DFT results

* SrCd2As2 (P-3m1), ε_[1-100] = +3%, uniaxial: PET-MAD-S 1.6 (machine-learned potential) E(ε) − E(0) 5.666 meV atom⁻¹, σ_uniaxial (tensile > 0) 2.334 GPa
* lithium bismuthate (R-3c), at p = 5 GPa: SevenNet-l3i5 (machine-learned potential) atomic volume 12.0 Å3/atom
* Ba (Im-3m): GGA-PBE B0 9 GPa [measured: bulk modulus = 9.6 GPa (bcc)]
* TaVO5 (Cmcm), at 4 GPa: PBE0 calculated Eg^dir 3.292 eV
* CsTaS3 (P63mc), under biaxial strain of +1% in the (0001) plane: r²SCAN ε⊥ (normal to the (0001) plane) -0.090 %
* Ga4As3Sb (Amm2): GFN1-xTB (tight binding) B0 56 GPa
* LaLuAl2O6 (I-42m): GGA-PBE lattice parameter a 5.293 Å, length of lattice vector c 7.563 Å, mass per unit volume 7.271 g/cm3, average nearest-neighbor distance 2.002 Å, minimum first-shell distance around Al 1.891 Å, longest Al–neighbour distance in the first coordination sphere 1.923 Å
* cadmium metagermanate (R-3c), under biaxial strain of +1% in the (0001) plane: GGA-PBEsol average electron effective mass 0.17 m_e
* Ga3Nb3N8 (Pm), under biaxial strain of +1% in the (100) plane: GGA-PBE lattice parameter a 8.121 Å, lattice parameter b 3.381 Å, length of lattice vector c 8.326 Å, mass per unit volume 4.913 g/cm3, average nearest-neighbor distance 1.939 Å, minimum first-shell distance around Ga 1.913 Å
* ZrSnGe4Si2O16 (Cm), ε_[001] = -0.8%, uniaxial: rigid-ion Morse (force field) E(ε) − E(0) 0.653 meV atom⁻¹, σ_uniaxial (tensile > 0) -2.671 GPa
* Ba4Bi2PN (Amm2): r²SCAN+SOC (remark: doubtful: it includes the strain energy of another functional's geometry) formation enthalpy -0.81 eV per atom
* AgCd2AlTe4 (Amm2): MACE-MPA-0 (machine-learned potential) transverse elastic wave velocity in the polycrystal 1.486 km/s, θD from the mean sound velocity 153.0 K